Simulation summary

Crystal & Space group & Theory & Remark & Pugh's ratio B/G & Longitudinal wave speed c$_{L}$ [km s⁻¹] & Shear sound velocity [km s⁻¹] & Average sound speed v$_{avg}$ [km s⁻¹] & θ$_{D}$ [K] & Amorphous limit of the lattice thermal conductivity [W m⁻¹ K⁻¹] \\
\hline
Mg$_{4}$AgZn$_{3}$ & R-3m, rhombohedral & r²SCAN & metallic, and in good metals electrons carry most of the heat & 2.31 & 4.50 & 2.36 & 2.64 & 302 & 0.76 \\
Ba8MgIn2 & C2/m & r²SCAN & metallic, and in good metals electrons carry most of the heat & 1.58 & 2.34 & 1.37 & 1.52 & 124 & 0.21 \\
Ca$_{2}$Rh$_{4}$InGe$_{3}$ & P-4m2, tetragonal & r²SCAN & metallic, and in good metals electrons carry most of the heat & 3.49 & 4.77 & 2.17 & 2.45 & 275 & 0.72 \\
InGeMoO$_{6}$ & P4$_{2}$nm, tetragonal & r²SCAN+U & - & 2.16 & 7.67 & 4.10 & 4.58 & 613 & 1.8 \\
MgHfZr$_{2}$ & P4/mmm, tetragonal & r²SCAN & metallic, and in good metals electrons carry most of the heat & 1.91 & 4.29 & 2.39 & 2.66 & 278 & 0.62 \\
C$_{8}$H$_{14}$N$_{2}$O$_{9}$Sr & C2/c, monoclinic & r²SCAN+rVV10 & - & 3.33 & 4.42 & 2.04 & 2.30 & 330 & 1.1 \\
Sr2Pd6GaP & R-3m & r²SCAN & metallic, and in good metals electrons carry most of the heat & 3.84 & 4.16 & 1.83 & 2.06 & 225 & 0.58 \\
SrZnOS & Pnma & r²SCAN & - & 2.02 & 5.06 & 2.76 & 3.08 & 341 & 0.81 \\
BaSn2As2 & R-3m & r²SCAN+rVV10 & metallic, and in good metals electrons carry most of the heat & 1.41 & 3.85 & 2.33 & 2.57 & 249 & 0.50 \\
PbCuAsS$_{3}$ & Pmn2$_{1}$, orthorhombic & r²SCAN & - & 1.79 & 3.19 & 1.80 & 2.01 & 209 & 0.47 \\
Cu$_{3}$MoTe$_{4}$ & P-43m, cubic & r²SCAN+rVV10 & metallic, and in good metals electrons carry most of the heat & 1.66 & 2.90 & 1.68 & 1.86 & 189 & 0.40 \\
La$_{3}$IrAl$_{3}$Ge$_{2}$ & P-62m, hexagonal & r²SCAN & metallic, and in good metals electrons carry most of the heat & 1.78 & 4.58 & 2.60 & 2.89 & 304 & 0.68 \\
Hf$_{4}$Co$_{3}$Ir & R-3m, rhombohedral & r²SCAN & metallic, and in good metals electrons carry most of the heat & 1.98 & 4.53 & 2.49 & 2.78 & 325 & 0.82 \\
Sr$_{2}$Au$_{6}$Ga$_{3}$ & R-3c, rhombohedral & r²SCAN & metallic, and in good metals electrons carry most of the heat & 3.33 & 3.31 & 1.53 & 1.73 & 187 & 0.47 \\
Pd$_{7}$Zn$_{3}$ & C2/m, monoclinic & r²SCAN & metallic, and in good metals electrons carry most of the heat & 3.69 & 4.55 & 2.03 & 2.29 & 280 & 0.81 \\
Sr$_{2}$B$_{5}$O$_{9}$Cl & Pnn2, orthorhombic & r²SCAN & - & 1.47 & 6.63 & 3.96 & 4.38 & 564 & 1.5 \\